First-principles data

At the DD-r²SCANH with spin-orbit coupling level, BaMg2N2 (space group P-3m1) shows a computed Eg of 2.30 eV.
According to r²SCAN, CaHf3N5Sc (space group P6_3mc) has a computed Eg of 0.00 eV.